Computed values

[vdW-DF3-opt2] InSiS3 (space group #162), (0001)-plane biaxial strain: -1%: E_strained − E_unstrained = 2.206 meV atom⁻¹, mean in-plane stress σ∥ (positive = tensile) = -1.549 GPa
[DFT (PBEsol)] PdNiCu4 (space group P4/mmm): cell volume per atom = 11.7 A^3/atom
[rVV10] TiSnTaSe6 (space group #156): frequency of the lowest Γ-point optical mode (negative values denote imaginary frequencies) = 19.22 cm^-1
[PET-OMat-S (machine-learned potential)] AgYS2 (space group #141): heat of formation = -1.33 eV atom⁻¹